r²SCAN predicts that the complex formed by Zr replacing Y and a vacancy on the O sublattice in cubic Y2O3 (charge state -1, at the Y site coordinated by 6 O at 2.25–2.33 Å) (remark: the ground state's spin is unsure; the vacancy's electrons may be shared out unevenly) has an Y Bader charge (one atom, 4.8 Å from the defect center) of 2.10 e, an O Bader charge (one atom, 5.2 Å from the defect center) of -1.47 e, an O Bader charge (one atom, 5.5 Å from the defect center) of -1.47 e and an O Bader charge (one atom, 6.5 Å from the defect center) of -1.47 e.
r²SCAN gives Y diffusing by the vacancy mechanism in Mo3Si (Pm-3n) (on the Mo sublattice, in a pair with one Mo vacancy) a QTAIM (Bader) net atomic charge of Y at the saddle point of 1.26 e, a magnetic moment of Y at the transition state of 0 Bohr magnetons, a saddle-point relaxation volume of 7.2 Å3, a minimum Y-Mo distance at the transition state of 2.52 angstrom and a minimum Y-Si distance at the transition state of 2.78 angstrom.
r²SCAN gives an extra Y atom in organosilicate glass (SiCOH) with CH2 as a quarter of its bridges (charge +1, mean over cells) (remark: the glass is a bond-switching model) an atoms-in-molecules charge of Y in the pre-migration state of 2.16 e, a total magnetisation at the starting point of the migration path of 0.0 Bohr magnetons, a nearest-neighbor distance of Y in the initial state of migration of 1.98 angstrom and a host strain energy at the start of the migration path of 6.45 eV.
r²SCAN predicts that Y diffusing by the vacancy mechanism in MoSi2 (I4/mmm) (on the Mo sublattice, in a pair with one Mo vacancy) has a net atomic charge of Y from Bader analysis, lowest-energy state of 1.36 e, a μ(Y) in the lowest-energy state of 0 Bohr magnetons, a defect relaxation volume in the ground state of 11.4 Å3, a d_min(Y-Si) in the lowest-energy configuration of 2.71 angstrom and a d_min(Y-Mo) in the lowest-energy configuration of 3.11 angstrom.
r²SCAN predicts that substitutional Y solute on the Os site at the (0001) deformation fault (I2) in Os (P63/mmc) has a Bader charge of Y at the site nearest the fault plane of 1.56 e, a dNN(Y), site closest to fault plane of 2.82 angstrom, a QTAIM charge of Y at a site remote from the fault of 1.51 e, a shortest interatomic distance to Y at a site far from the fault of 2.773 angstrom and a relaxation volume far from the fault of 8.8 Å3.
r²SCAN gives a single interstitial Y atom in a-Cu50Ta50 (largest interstitial voids as initial sites, relaxed, arithmetic mean over sites) (remark: a learned potential made the glass) a net atomic charge of Y at its resting site from Bader analysis of 1.46 e, a V_Bader(Y) at the energy minimum of 14.0 Å3, a μ(Y) at the equilibrium site of 0 Bohr magnetons and a first-neighbour distance of the Y atom at its local energy minimum of 2.62 angstrom.
r²SCAN gives a single Y impurity in phosphosilicate glass at 1 P : 8 Si (defect charge +1, ensemble average over cells) (remark: the glass is a bond-switching model) an atoms-in-molecules charge of Y in the pre-migration state of 2.30 e, a total magnetisation at the starting point of the migration path of 0.0 Bohr magnetons, a nearest-neighbor distance of Y in the initial state of migration of 2.05 angstrom and a host strain energy at the start of the migration path of 7.68 eV.
r²SCAN gives a substitutional Y impurity in Ir (Fm-3m) a q_Bader(Y) of 1.62 e, a local magnetic moment on Y of 0 Bohr magnetons, a trace of the relaxation volume tensor of 8.1 Å3 and a shortest Y-Ir interatomic distance of 2.78 angstrom.
r²SCAN gives Y on La's site next to a vacancy of O in hexagonal La2O3 (P-3m1) (charge 0, on the O site with 6 La at 2.73 Å, atom: Y with 6 O at 2.22 to 2.80 Å, part of the defect) (remark: leaves out electrons in basins with no nucleus) a net Bader charge on Y in the ground state of 2.03 e.
r²SCAN predicts that Y diffusing by the vacancy mechanism in Rh (Fm-3m) (on the Rh sublattice, in a pair with one Rh vacancy) has a net atomic charge of Y from Bader analysis, lowest-energy state of 1.62 e, a μ(Y) in the lowest-energy state of 0 Bohr magnetons, a defect relaxation volume in the ground state of 4.6 Å3 and a d_min(Y-Rh) in the lowest-energy configuration of 2.67 angstrom.